Simulation summary

- the gas-phase reaction In(CF3)Cl2 → In(CF3)Cl + Cl: ωB97M(2)//PBE0-D3(BJ) (remark: not checked against measurements) bond dissociation enthalpy (BDE) at 298 K 368.6 kJ/mol
- the gas-phase reaction In(OMe)3 → In(OMe)2 + OMe: r²SCAN-D4//PBE0-D3(BJ) (remark: not checked against measurements) bond dissociation enthalpy (BDE) at 298 K 242.5 kJ/mol
- gas-phase reaction SbCl3(PH3) → SbCl3 + PH3: CCSD(T)//PBE0-D3(BJ) (remark: not checked against measurements; a ligand is only loosely held) bond dissociation enthalpy (BDE) at 298 K 13.0 kJ/mol
- gas-phase reaction SnCl3 → SnCl2 + Cl: PBE0-D3(BJ) bond dissociation enthalpy (BDE) at 298 K 189.4 kJ/mol, reaction entropy at 298 K and 1 bar 123 J/(mol K)
- gas-phase reaction ZrCl3(OiPr) → ZrCl3 + OiPr: PBE0-D3(BJ) (remark: not checked against measurements) bond dissociation enthalpy (BDE) at 298 K 480.0 kJ/mol, reaction entropy at 298 K and 1 bar 162 J/(mol K)
- the gas-phase reaction SbCl2(NCO) → SbCl2 + NCO: r²SCAN-D4//PBE0-D3(BJ) (remark: not checked against measurements) bond dissociation enthalpy (BDE) at 298 K 316.7 kJ/mol
- gas-phase reaction YCp2(NiPr2) → YCp2 + NiPr2: r²SCAN-D4//PBE0-D3(BJ) (remark: not checked against measurements) bond dissociation enthalpy (BDE) at 298 K 331.0 kJ/mol
- gas-phase reaction YBr3 → YBr2 + Br: PBE0-D3(BJ) (remark: not checked against measurements) bond dissociation enthalpy (BDE) at 298 K 445.6 kJ/mol, reaction entropy at 298 K and 1 bar 137 J/(mol K)
- the gas-phase reaction ScPh3 → ScPh2 + Ph: PBE0-D3(BJ) (remark: not checked against measurements) bond dissociation enthalpy (BDE) at 298 K 332.6 kJ/mol, reaction entropy at 298 K and 1 bar 196 J/(mol K)
- gas-phase reaction InCl2(SMe) → InCl2 + SMe: ωB97M-V//PBE0-D3(BJ) (remark: not checked against measurements) bond dissociation enthalpy (BDE) at 298 K 271.7 kJ/mol, reaction Gibbs free energy at 298 K and 1 bar 224 kJ/mol, reaction Gibbs free energy at 500 K and 1 bar 189 kJ/mol, reaction Gibbs free energy at 700 K and 1 bar 155 kJ/mol
- gas-phase reaction BMe2(NEt2) → BMe(NEt2) + Me: ωB97M(2)//PBE0-D3(BJ) (remark: not checked against measurements) bond dissociation enthalpy (BDE) at 298 K 433.1 kJ/mol
- gas-phase reaction Zr(NMe2)4(PMe3) → Zr(NMe2)4 + PMe3: ωB97M-V//PBE0-D3(BJ) (remark: not checked against measurements) bond dissociation enthalpy (BDE) at 298 K 49.7 kJ/mol, reaction Gibbs free energy at 298 K and 1 bar -3 kJ/mol, reaction Gibbs free energy at 500 K and 1 bar -40 kJ/mol, reaction Gibbs free energy at 700 K and 1 bar -76 kJ/mol
- gas-phase reaction IrCp(CO)(PEt3) → IrCp(PEt3) + CO: ωB97M(2)//PBE0-D3(BJ) (remark: not checked against measurements; a species has a lower, rearranged form) bond dissociation enthalpy (BDE) at 298 K 318.3 kJ/mol
- gas-phase reaction NbO(NMe2)3 → NbO(NMe2)2 + NMe2: PBE0-D3(BJ) (remark: not checked against measurements) bond dissociation enthalpy (BDE) at 298 K 336.8 kJ/mol, reaction entropy at 298 K and 1 bar 193 J/(mol K)
- gas-phase reaction NbHF4 → NbF4 + H: CCSD(T)//PBE0-D3(BJ) (remark: not checked against measurements) bond dissociation enthalpy (BDE) at 298 K 234.7 kJ/mol
- gas-phase reaction NbF4(NMe2) → NbF4 + NMe2: r²SCAN-D4//PBE0-D3(BJ) (remark: not checked against measurements) bond dissociation enthalpy (BDE) at 298 K 297.9 kJ/mol